Formula, System, Functional, Remark, Work function [eV]
SrSnSe2Te, sheet, WC, doubtful, 5.26
HfTiSe2Te2, sheet, DFT (PBE), doubtful, 4.95
Ga2Se2Te, 2D sheet, DFT-LDA, -, 5.48
ZrSnSe4, sheet, DFT (PBE), -, 5.87
Zr2VWS8, 2D sheet, DFT-LDA, not the ground state, 5.71
LuLaTe6, 2D sheet, DFT-LDA, doubtful, 5.08
NbS2, sheet, DFT (PBEsol), -, 6.11
PdBr2, "2D sheet, fixed NiBr2 cell", DFT (PBEsol), -, 5.21
NbOSe, sheet, revPBE, doubtful, 5.27
PbSnSe3, "sheet, +2.4% uniaxial strain in its plane, at right angles to a shortest lattice vector, other dimensions held", DFT (PBE), doubtful, 5.70
WTeO6, sheet, DFT (PBEsol), doubtful, 8.75
MoTe2, "2D sheet, +0.8% in-plane biaxial strain", WC, -, 4.63
CrTaSe4, 2D sheet, DFT (PBEsol), -, 5.05
NbWS2Se2, "2D sheet, +0.8% in-plane biaxial strain", revPBE, doubtful, 5.35
TaSnSe4, 2D sheet, DFT (PBE), -, 5.28
ZrSnS2Se2, "sheet, +1.5% biaxial strain in its plane", DFT (PBE), doubtful, 6.04
HfSeTe, sheet, PBEsol+SOC, doubtful, 4.81
SnTaS2Te2, sheet, PBEsol+SOC, -, 4.94
TaPbPCl, sheet, BLYP, doubtful, 3.41
NbSnSe2Te2, "2D sheet, +4.8% in-plane biaxial strain", MS2, doubtful, 5.20
HfZrSn2Se8, "2D sheet, +1.5% in-plane biaxial strain", DFT (PBEsol), -, 5.92
MoS2, "sheet, on the lattice of TaS2", DFT (PBEsol), -, 5.25
HfZrNbSe6, sheet, DFT-LDA, -, 5.41
CuGeO2, "2D sheet, fixed CuSnO2 cell", DFT-LDA, doubtful, 5.48